First-principles data

Rb3Ta(O2)4 [I-42m] (wavelength: 1064) was studied in crystal optics for second-harmonic generation (PBEsol's bands, shifted to HSE06's gap), where its birefringence at a wavelength of 1064 nm equals 0.001.